Simulation summary

We ran rev-vdW-DF2 on the band of the Hf-N stretch of N bonded to two C and Hf (mixed with the rock of CH3 bonded to N; symmetric N-C stretch of CH3 bonded to N; 2 modes per cell) at the reacting site after the step B-O-H* + Hf(NMe2)4 → B-O-Hf(NMe2)3* + HNMe2 (earlier: BCl3 binds at O-H and loses Cl as HCl, then H2O replaces the grafted group's Cl with OH, releasing HCl (twice)) on α-cristobalite SiO₂(101) with a single-silanol density of 4.9 nm⁻² (1.6 nm² supercell) (remark: not checked against measurements; the product may have lower forms) and found that its infrared intensity per cell for polarization perpendicular to the surface is 25 km/mol.